Al<sub>2</sub>InScN<sub>4</sub> (P3m1, No. 156), oxygen incorporated on the nitrogen sublattice (ON) (site 1 of 8), on 1 of 32 sublattice sites by HSE06 hybrid DFT -> theoretical largest gap near E<sub>F</sub> 1.725 eV, theoretical E<sub>gap</sub> (HOMO-LUMO) 0.000 eV
RuCo5Ni4 (Pm), Mn substituting for Co (site 3 of 5), 10% Mn by r2SCAN meta-GGA -> electronic DOS in a window of about ±0.4 eV centered on the Fermi energy 0.768 states/eV per atom, electron spin polarization in an energy window around E<sub>F</sub> -46.06 %, net spin magnetic moment per cell 27.61 μB, largest local spin magnetic moment μ<sub>spin</sub> 3.453 μB